Calculated properties

Compound  Symmetry  Theory  Excess of the least direct gap over the band gap with spin-orbit coupling in HSE06 [eV]
monoclinic Ag2HgSnSe2S2  C2, #5  HSE06 with spin-orbit coupling  0.00